Calculated properties

We ran DFT (PBEsol) on Ru on the Fe site (Ru_Fe) (site 1 of 2) in Fe2Co3 [P-6m2] (25% Ru) (remark: doubtful) and found that its lattice constant a is 2.496 Å, its lattice constant c is 19.70 Å, its mean distance from the doped site to its 12 nearest neighbours is 2.504 Å and its change in volume per atom is 4.428 %. We ran mBEEF on Sn on the vanadium site (Sn_V) in corundum-type V2O3 [R-3c] (1 in 16) (remark: doubtful: it includes the strain energy of another functional's geometry) and found that its substitution energy is 3.0 eV.